formula; space group; case; method; remark; result
Rh; No. 225; vacancy-mediated migration of Sc, replacing rhodium, with a rhodium-site vacancy as its partner; r2SCAN; this method missed its lab check on differences between solutes; "diffusion activation energy at the equilibrium vacancy concentration 3.52 eV; activation energy of diffusion at a fixed vacancy concentration 1.68 eV"
molybdenum phosphide (MoP); No. 187; vacancy-mediated migration of Be, P-substitutional, in a pair with V_P, rich limits at Δμi = 0 or zero vacancy formation energy, whichever is reached first, without other compounds; optB86b-vdW on r2SCAN geometries; "the same calculation in r2SCAN missed its lab check; diffusion in real samples may be far faster"; "Q with thermal equilibrium vacancies (Mo-rich limit) 3.86 eV; Q with thermal equilibrium vacancies (P-rich limit) 5.23 eV"
molybdenum silicide (MoSi2); No. 139; vacancy-mediated migration of Co, Si-substitutional, in a pair with V_Si, rich limits at Δμi = 0 or zero vacancy formation energy, whichever is reached first, without other compounds; optB86b-vdW on r2SCAN geometries; "the same calculation in r2SCAN missed its lab check; may not be converged with the cell's size; an upper bound; diffusion in real samples may be far faster"; "Q with thermal equilibrium vacancies (Mo-rich limit) 2.08 eV; Q with thermal equilibrium vacancies (Si-rich limit) 2.76 eV"
NbN; P-6m2; Au migration by the vacancy mechanism, on Nb's site, paired with a vacancy of Nb, rich limits set by the pure elements or spontaneous vacancies, ignoring other compounds; PBEsol on r2SCAN geometries; "the same calculation in r2SCAN missed its lab check; diffusion in real samples may be far faster"; "Q with thermal equilibrium vacancies (Nb-rich limit) 5.89 eV; Q with thermal equilibrium vacancies (N-rich limit) 3.22 eV"
Ru-Al compound RuAl; No. 221; vacancy-mediated migration of Nb, Al-substitutional, in a pair with V_Al, rich limits at Δμi = 0 or zero vacancy formation energy, whichever is reached first, without other compounds; optB86b-vdW on r2SCAN geometries; "the same calculation in r2SCAN missed its lab check; the vacancy wasn't relaxed in its final electronic state; diffusion in real samples may be far faster"; "Q with thermal equilibrium vacancies (Ru-rich limit) 6.04 eV; Q with thermal equilibrium vacancies (Al-rich limit) 7.29 eV"
tungsten carbide (W2C); No. 162; vacancy-mediated migration of Be, W-substitutional, in a pair with V_W, rich limits at Δμi = 0 or zero vacancy formation energy, whichever is reached first, without other compounds; optB86b-vdW on r2SCAN geometries; "the same calculation in r2SCAN missed its lab check; diffusion in real samples may be far faster"; "Q with thermal equilibrium vacancies (W-rich limit) 4.00 eV; Q with thermal equilibrium vacancies (C-rich limit) 3.92 eV"
Mo2C; Pbcn; Ca migration by the vacancy mechanism, on Mo's site, paired with a vacancy of Mo, axes a < c < b, rich limits set by the pure elements or spontaneous vacancies, ignoring other compounds; optB86b-vdW on r2SCAN geometries; "the same calculation in r2SCAN missed its lab check; diffusion in real samples may be far faster"; "Q with thermal equilibrium vacancies (Mo-rich limit) 5.21 eV; Q with thermal equilibrium vacancies (C-rich limit) 4.93 eV"
Al; No. 225; vacancy-mediated migration of Si, replacing aluminum, with an aluminum-site vacancy as its partner; r2SCAN; this method missed its lab check on differences between solutes; "diffusion activation energy at the equilibrium vacancy concentration 1.35 eV; activation energy of diffusion at a fixed vacancy concentration 0.62 eV"
palladium silicide (Pd2Si); No. 189; vacancy-mediated migration of Y, Pd-substitutional, in a pair with V_Pd, rich limits at Δμi = 0 or zero vacancy formation energy, whichever is reached first, without other compounds; RPBE on r2SCAN geometries; "the same calculation in r2SCAN missed its lab check; diffusion in real samples may be far faster"; "Q with thermal equilibrium vacancies (Pd-rich limit) 2.30 eV; Q with thermal equilibrium vacancies (Si-rich limit) 1.31 eV"
niobium nitride (Nb4N3); No. 139; vacancy-mediated migration of Fe, Nb-substitutional, in a pair with V_Nb, rich limits at Δμi = 0 or zero vacancy formation energy, whichever is reached first, without other compounds; r2SCAN; "this method missed its lab check; diffusion in real samples may be far faster"; "Q with thermal equilibrium vacancies (Nb-rich limit) 4.97 eV; Q with thermal equilibrium vacancies (N-rich limit) 3.34 eV"
Mo; Im-3m; Sb migration by the vacancy mechanism, on Mo's site, paired with a vacancy of Mo; PBEsol on r2SCAN geometries; the same calculation in r2SCAN missed its lab check on differences between solutes; "diffusion activation energy at the equilibrium vacancy concentration 4.09 eV; activation energy of diffusion at a fixed vacancy concentration 1.10 eV"
titanium tantalum nitride (TiTaN2); No. 141; vacancy-mediated migration of Zn, ordered alloy, substitutional on the N site, paired with a N vacancy; optB86b-vdW on r2SCAN geometries; "the same calculation in r2SCAN missed its lab check; diffusion in real samples may be far faster"; Ea for diffusion, equilibrium cv, vs. N2 4.54 eV
nickel silicide (Ni2Si); No. 62; vacancy-mediated migration of Co, Ni sublattice, paired with V_Ni, lattice parameters b < a < c, rich limits at the elemental references or the onset of spontaneous vacancy formation, other compounds not considered; RPBE on r2SCAN geometries; "the same calculation in r2SCAN missed its lab check; diffusion in real samples may be far faster"; "Q with thermal equilibrium vacancies (Ni-rich limit) 2.30 eV; Q with thermal equilibrium vacancies (Si-rich limit) 1.52 eV"
Ru-Al compound Ru2Al3; No. 139; vacancy-mediated migration of W, Al-substitutional, in a pair with V_Al, rich limits at Δμi = 0 or zero vacancy formation energy, whichever is reached first, without other compounds; optB86b-vdW on r2SCAN geometries; "the same calculation in r2SCAN missed its lab check; diffusion in real samples may be far faster"; "Q with thermal equilibrium vacancies (Ru-rich limit) 3.14 eV; Q with thermal equilibrium vacancies (Al-rich limit) 4.25 eV"
Pt-Al compound PtAl2; No. 225; vacancy-mediated migration of Zn, Al-substitutional, in a pair with V_Al, rich limits at Δμi = 0 or zero vacancy formation energy, whichever is reached first, without other compounds; optB86b-vdW on r2SCAN geometries; "the same calculation in r2SCAN missed its lab check; diffusion in real samples may be far faster"; "Q with thermal equilibrium vacancies (Pt-rich limit) 1.91 eV; Q with thermal equilibrium vacancies (Al-rich limit) 3.23 eV"
tantalum nitride (TaN); No. 187; vacancy-mediated migration of Ga, N-substitutional, in a pair with V_N, rich limits at Δμi = 0 or zero vacancy formation energy, whichever is reached first, without other compounds; RPBE on r2SCAN geometries; "the same calculation in r2SCAN missed its lab check; may not be converged with the cell's size; diffusion in real samples may be far faster"; "Q with thermal equilibrium vacancies (Ta-rich limit) 5.27 eV; Q with thermal equilibrium vacancies (N-rich limit) 7.16 eV"
zirconium silicide (ZrSi2); No. 63; vacancy-mediated migration of Na, Si-site substitution with a V_Si partner, c < a < b setting, rich conditions bounded by elemental references or zero vacancy formation energy, other phases neglected; PBEsol on r2SCAN geometries; "the same calculation in r2SCAN missed its lab check; diffusion in real samples may be far faster"; "Q with thermal equilibrium vacancies (Zr-rich limit) 1.21 eV; Q with thermal equilibrium vacancies (Si-rich limit) 2.35 eV"
Os-Al compound OsAl; No. 221; vacancy-mediated migration of Li, Al-substitutional, in a pair with V_Al, rich limits at Δμi = 0 or zero vacancy formation energy, whichever is reached first, without other compounds; PBEsol on r2SCAN geometries; "the same calculation in r2SCAN missed its lab check; a lower, disordered structure isn't counted; a lower path may be missing; diffusion in real samples may be far faster"; "Q with thermal equilibrium vacancies (Os-rich limit) 5.30 eV; Q with thermal equilibrium vacancies (Al-rich limit) 6.01 eV"
titanium nitride (Ti2N); No. 136; vacancy-mediated migration of Y, Ti-substitutional, in a pair with V_Ti, rich limits at Δμi = 0 or zero vacancy formation energy, whichever is reached first, without other compounds; PBEsol on r2SCAN geometries; "the same calculation in r2SCAN missed its lab check; diffusion in real samples may be far faster"; "Q with thermal equilibrium vacancies (Ti-rich limit) 6.15 eV; Q with thermal equilibrium vacancies (N-rich limit) 3.94 eV"
hafnium nitride (HfN); No. 225; vacancy-mediated migration of Cr, Hf-substitutional, in a pair with V_Hf, rich limits at Δμi = 0 or zero vacancy formation energy, whichever is reached first, without other compounds; PBEsol on r2SCAN geometries; "the same calculation in r2SCAN missed its lab check; diffusion in real samples may be far faster"; "Q with thermal equilibrium vacancies (Hf-rich limit) 5.12 eV; Q with thermal equilibrium vacancies (N-rich limit) 3.23 eV"
Ni-Al compound Ni2Al3; No. 164; vacancy-mediated migration of Pt, Ni-substitutional, in a pair with V_Ni, rich limits at Δμi = 0 or zero vacancy formation energy, whichever is reached first, without other compounds; optB86b-vdW on r2SCAN geometries; "the same calculation in r2SCAN missed its lab check; diffusion in real samples may be far faster"; "Q with thermal equilibrium vacancies (Ni-rich limit) 4.43 eV; Q with thermal equilibrium vacancies (Al-rich limit) 2.89 eV"
rhodium silicide (RhSi); No. 62; vacancy-mediated Si self-diffusion, self-diffusion, b the shortest and c the longest axis, chemical-potential range limited by precipitation of the pure elements or by vacancies forming spontaneously, without other compounds as competing phases; r2SCAN; "this method missed its lab check; a lower path may be missing; diffusion in real samples may be far faster"; "Q with thermal equilibrium vacancies (Rh-rich limit) 2.58 eV; Q with thermal equilibrium vacancies (Si-rich limit) 4.27 eV"
Mo-Al compound Mo3Al; No. 223; vacancy-mediated migration of K, Mo-substitutional, in a pair with V_Mo, rich limits at Δμi = 0 or zero vacancy formation energy, whichever is reached first, without other compounds; PBEsol on r2SCAN geometries; "the same calculation in r2SCAN missed its lab check; diffusion in real samples may be far faster"; "Q with thermal equilibrium vacancies (Mo-rich limit) 5.54 eV; Q with thermal equilibrium vacancies (Al-rich limit) 5.22 eV"
vanadium aluminum carbide (V2AlC); No. 194; vacancy-mediated migration of W, replacing aluminum, with an aluminum-site vacancy as its partner; PBEsol on r2SCAN geometries; "the same calculation in r2SCAN missed its lab check; diffusion in real samples may be far faster"; activation energy of diffusion with equilibrium vacancies, referenced to bulk Al 4.34 eV